Computed values

Within DFT (r2SCAN), pseudobrookite iron(III) titanate is found to have a maximum magnetic moment on an individual atom of 3.77 μB, a saturation magnetization of 0.00 T and a min(E_non-FM) − EFM of -183 meV per magnetic atom.